DFT results

We ran HSE06 hybrid DFT on RbAgSe (P63/mmc, #194) (constrained to the KAgSe lattice) and found that its ⟨d_NN⟩ is 2.924 Å and its mean distance between the rubidium site and the 12 closest atoms is 3.520 Å.
We ran r2SCAN meta-GGA on YN (P63/mmc) (+1.5% shear strain between [1-100] and [11-20]) and found that its ⟨d_NN⟩ is 2.317 Å, its minimum distance from N to its nearest neighbors is 2.317 Å and its maximum first-shell N–neighbour separation r_max is 2.452 Å.
When ordered Ga0.875Al0.125Te (P3m1, #156) (constrained to the Ga7AlSe8 lattice) is calculated with r2SCAN+D3(BJ), the ⟨d_NN⟩ is 2.458 Å and the mean distance between the tellurium site and the 3 closest atoms is 2.558 Å.
When VCo2Zn (P4/mmm, #123) (shear strain of +4.5% between the [110] and [001] directions) is calculated with r2SCAN meta-GGA, the ⟨d_NN⟩ is 2.383 Å, the minimum distance from Zn to its nearest neighbors is 2.467 Å and the maximum first-shell Zn–neighbour separation r_max is 2.888 Å.